crystal; system; method; remark; quadrupole coupling C_Q of ⁷¹Ga [MHz]
InGaZnO4 (amorphous); "Ga atom (bonded to 4 O; 2.59 Å from the defect) at interstitial H (charge -1; as a hydroxyl; nearest metals Zn at 2.3 Å, Ga at 2.3 Å, Ga at 2.5 Å, Ga at 2.6 Å and Zn at 2.9 Å)"; HSE06 on r2SCAN geometries; "such values missed their lab check; a learned potential made the glass; it may ionize in a larger cell; metals trap two of the electrons, and in HSE06 such forms are almost never as stable as charge +1"; 10.8